Calculated properties

Within r²SCAN on r²SCAN+rVV10 geometries, a free-standing (-101) slab of monoclinic (P21/c) ZrO₂ with 8 cation layers (adsorbate density 2 H₂O/35 Å² on each face) (remark: not checked against measurements) is found to have an energy with respect to the bulk monoclinic (P21/c) phase and isolated H₂O at 0 K of 31.4 meV per cation.
Within binary-encounter-Bethe (BEB) theory on Hartree-Fock orbitals with an ωB97M-V threshold, gaseous AlCpCl2 (name: dichloro(cyclopentadienyl)aluminium) (remark: not checked against measurements) is found to have a 10 eV total electron ionisation (EI) cross-section of 0.0853 Å², a 12 eV total electron ionisation (EI) cross-section of 0.685 Å², a 15 eV total electron ionisation (EI) cross-section of 2.75 Å², a 20 eV total electron ionisation (EI) cross-section of 6.94 Å², a 30 eV total electron ionisation (EI) cross-section of 12.9 Å² and a 50 eV total electron ionisation (EI) cross-section of 17.9 Å².
Within r²SCAN on r²SCAN+rVV10 geometries, the reaction B-O + HCl → B-Cl + H-O of one molecule with one B-O bond in B/P co-doped amorphous silica (3 B and 2 P per 14 Si, Si₂₈B₆P₄O₇₅ supercell) (single site picked for low TS energy, d(B–O) = 1.37 Å, attacked B coordination 3 O, leaving O coordination 1 B + 1 Si, ∠B–O–Si = 127°) (remark: barely checked against measurements; the glass is a bond-switching model; probably about 0.2 eV too low, to judge by coupled cluster on molecules; the attacked bond doesn't fully break) is found to have an E_TS (vs. free gas + empty glass) of 0.98 eV and an activation energy relative to the molecule's lowest-energy state next to the bond of 0.95 eV.
the gas-phase reaction N(CH3)3 → CH3N(CH2)CH3 + H was studied in RPBE//PBE0-D3(BJ) (remark: not checked against measurements), where its enthalpy change for the reaction at 298 K equals 353.5 kJ mol⁻¹.
Within r²SCAN ΔSCF on r²SCAN+rVV10 geometries, an O atom (in C5H7HfO2; bonded to H and Hf; accepting an H bond from O, donating an H bond to O; one of 2 alike) of the adsorbed product of the step O-Hf(C5H5)(NMe2)(OH)* + H2O → O-Hf(C5H5)(OH)2* + HNMe2 (earlier: HfCp(NMe2)3 binds at O-H and loses NMe2 as HNMe2, then H2O replaces the grafted group's NMe2 with OH, releasing HNMe2) on SiO₂(101) (α-cristobalite, single SiOH: 4.9 nm⁻²) (adsorbed at an areal density of 0.61/nm²) (remark: its lab check passed, but had no case like this; the product may have lower forms) is found to have a BE(O 1s) relative to E_vac of the surface prior to adsorption (single-line experimental calibration) of 537.36 eV, a ΔE_B(O 1s) relative to the substrate line of -0.61 eV, an O 1s XPS shift due to initial-state effects, measured from the substrate's own peak of -0.40 eV and a final-state relaxation term in BE(O 1s) − BE(substrate O 1s) of -0.21 eV.
gaseous AlH2(NHtBu) (name: (tert-butylamido)dihydridoaluminium) was studied in B2GP-PLYP-D3(BJ)//ωB97X-D3(BJ), where its vertical ionization energy equals 8.88 eV.
Cd on Si's site in 4H-SiC in P63mc (4H polytype, hexagonal (h) Si site, charge -2, no free-carrier scattering, 1e20 defects/cm³, averaged over directions) was studied in HSE06 (partly with r²SCAN force constants) + T-matrix and Boltzmann transport (remark: the same calculation in r2SCAN missed its lab check on dopants that give free carriers; the defect's scattering is probably a little low; from a small supercell, whose images affect the defect strongly), where its lattice thermal conductivity at 300 K with a boundary scattering length of 20 nm equals 25.9 W/m·K, its lattice thermal conductivity at 300 K with a boundary scattering length of 100 nm equals 55.4 W/m·K and its lattice thermal conductivity at 300 K with a boundary scattering length of 1000 nm equals 88.9 W/m·K.
Within r2SCAN meta-GGA, orthorhombic Os₃MgB₄ in Cmcm (after r2SCAN structural relaxation, unit cell with a < c < b) is found to have an areal ballistic conductance for transport normal to the (111) plane of 0.447 ×10¹⁵ S/m².